Computed values

compound, symmetry, system, functional, peak relaxation-time-normalized power factor at 300 K with S at least 100 μV K⁻¹ in absolute value [×10¹⁰ W/(m K² s)]
CoGeS, P21/c, holes, HSE06 + SOC, 11